Compound, Symmetry, Method, Result
SOF2, Cm, the Bethe-Salpeter equation for an X-ray absorption spectrum (on r2SCAN's bands), cross-section at the first peak of the S K edge by the Bethe-Salpeter equation 0.74 Mb
monoclinic Rb7Th2PSe10, "Cm, no. 8", r2SCAN+rVV10, volume 34.5 Å³ per atom